Calculations on O6 Sr1 W2 (space group Pbcn) with r2SCAN+U yield a shear modulus of 59 GPa and a Young's modulus of 152 GPa.

Calculations on NaSrP (space group P-62m) with r2SCAN+rVV10 yield a shear modulus of 32 GPa and a Young's modulus of 78 GPa.